First-principles data

crystal	method	remark	result
Σ99 (771)[1-10] symmetric tilt grain boundary in diamond-cubic Si	r²SCAN	a lower structure may exist; may depend on the cell's size	shortest Si-Si distance 2.28 Å
(102)[010] symmetric tilt GB in C11b-structure WSi2	r²SCAN	a lower structure may exist	minimum Si-Si distance 2.25 Å; nearest-neighbor Si-W distance (shortest) 2.46 Å; minimum W-W distance 3.02 Å